TiZnGa<sub>2</sub> [#123]; HSE03; calculated band-gap energy: 0.00 eV
Au<sub>7</sub>Pd<sub>2</sub>In<sub>2</sub> [#71]; optB88-vdW; calculated band-gap energy: 0.00 eV
InGa<sub>6</sub>Sb<sub>7</sub> [#146]; TM; calculated band-gap energy: 0.22 eV
NiAs-type vanadium monosulfide, pressure: 7.5 GPa; HSE06; calculated band-gap energy: 0.00 eV
Ge2SeTe [Cm], +1.5% biaxial strain in the (001) plane; r2SCAN0; calculated band-gap energy: 1.42 eV
CaPbZn<sub>2</sub>O<sub>2</sub>S<sub>2</sub> [#156]; vdW-DF-cx; calculated band-gap energy: 2.39 eV
MgPb<sub>4</sub>Zn<sub>2</sub>Te<sub>7</sub> [#44]; WC; calculated band-gap energy: 0.48 eV
Rh<sub>5</sub>RuAl<sub>6</sub> [#65]; HSE06; calculated band-gap energy: 0.00 eV
Ni<sub>5</sub>In<sub>2</sub> [#66], (001) plane strained biaxially by +3%; LDA; calculated band-gap energy: 0.00 eV
Li<sub>2</sub>HgSiS<sub>2</sub>Se<sub>2</sub> [#39]; PBE0; calculated band-gap energy: 3.63 eV
CB4Cl6O [R3m]; HSE06+D3; calculated band-gap energy: 5.41 eV
ZrNi2Al5 [I4/mmm]; WC; calculated band-gap energy: 0.00 eV
Pb<sub>4</sub>SSe<sub>2</sub>Te [#67]; r²SCAN; calculated band-gap energy: 0.46 eV
La<sub>2</sub>Ni<sub>4</sub>CoSi<sub>3</sub> [#115], sheared by +1.8% between the [100] and [001] axes; r²SCAN; calculated band-gap energy: 0.00 eV
Pb<sub>2</sub>Zn<sub>2</sub>SeTe<sub>3</sub> [#156]; r2SCAN+rVV10; calculated band-gap energy: 0.65 eV
antimony pentachloride [#14], pressure: 3 GPa; HISS; calculated band-gap energy: 3.53 eV
MnFe<sub>11</sub>Ir<sub>4</sub> [#221], (001) plane strained biaxially by +1.6%; GGA-PBEsol; calculated band-gap energy: 0.00 eV
PbZn<sub>3</sub>Se<sub>3</sub>Te [#44]; GW (G₀W₀@r2SCAN); calculated band-gap energy: 1.35 eV
SnTiMoS6 [P3m1], on the lattice of SnZrMoS6; HSE06; calculated band-gap energy: 0.00 eV
silver dicyanamide [#62], (100) plane strained biaxially by +2.4%, remaining dimensions unchanged; r²SCAN; calculated band-gap energy: 3.93 eV
Sr<sub>2</sub>GeO<sub>2</sub>Te<sub>2</sub> [#12]; HSE06; calculated band-gap energy: 1.24 eV
Sn<sub>4</sub>SiCGe<sub>4</sub> [#1], pressure: 4 GPa; GGA-PBEsol; calculated band-gap energy: 0.18 eV
MoAg4 [I4/mmm]; r2SCAN+SOC; calculated band-gap energy: 0.00 eV
SrSiF [#166]; HSEsol; calculated band-gap energy: 0.84 eV